Simulation summary

Within PBEsol, copper monoxide (space group P42/mmc, #131) (shear strain of +4.5% between the [001] and [100] directions) is found to have an electronic density of states near the Fermi level (within about 0.2 eV) of 0.546 states/eV per atom, a Fermi-surface average of vF of 3.040 10⁵ m/s, a strain energy per atom of 0.612 meV atom⁻¹ and a τ of 0.446 GPa.
ordered Sr2.5Ca0.5Al2 (space group P4/mmm, #123) was studied in r2SCAN, where its electronic density of states near the Fermi level (within about 0.2 eV) equals 0.663 states/eV per atom.
Within HSE06, Pt3Ni (space group P4/mmm) is found to have an electronic density of states near the Fermi level (within about 0.2 eV) of 0.466 states/eV per atom, a spin polarization P close to the Fermi level of -33.40 % and a highest spin magnetic moment among all atomic sites of 1.251 Bohr magnetons.
Within rSCAN, AlB2-type tantalum diboride (space group P6/mmm, #191) (fixed MoB2 cell) is found to have an electronic density of states near the Fermi level (within about 0.2 eV) of 0.309 states/eV per atom and a Fermi-surface average of vF of 9.448 10⁵ m/s.